When a tetragonal Mg2Au3Bi(101) slab (space group P4/mmm, No. 123) (9.5 Å thick film) is calculated with DFT-r2SCAN, the surface energy γ is 0.91 J m-2.
We ran r2SCAN+rVV10 on Bi_Pd in trigonal PdSnF6 (space group P-31c, No. 163) (1-in-6 replacement) and found that its substitutional energy is -4.83 eV.
When TiAuCuIn (space group F-43m) is calculated with MACE-MPA-0 (machine-learned potential), the bulk modulus B0 is 120 GPa.
When monoclinic WMoS2Te2 (space group Pm, No. 6) is calculated with rev-vdW-DF2, the formation enthalpy is -0.52 eV per atom.
We ran optPBE-vdW on Bi_Ge (4-fold site) in orthorhombic Ba2AuIn4Ge3 (space group C222, No. 21) (1-in-9 replacement) (remark: doubtful: it includes the strain energy of another functional's geometry) and found that its substitutional energy is 0.03 eV.
When V_Au^{×} in tetragonal AgAu2InSb2 (space group P-4m2, No. 115) (supercell of 24 atoms) is calculated with DFT-r2SCAN, the DOS within ~0.4 eV of EF is 0.373 states/eV per atom.
We ran DFT-r2SCAN on Se_Br (6-fold site) in tetragonal CsLi2BaBr5 (space group P4/mmm, No. 123) (1-in-20 replacement) and found that its total spin magnetic moment of the cell is 1 μB and its maximum site-projected spin moment is 0.569 μB.
When monoclinic Cd2Al8Sb2AsP5Se2 (space group Pm, No. 6) is calculated with PET-OMAD-S (machine-learned potential), the atomic volume is 23.5 Å³ per atom.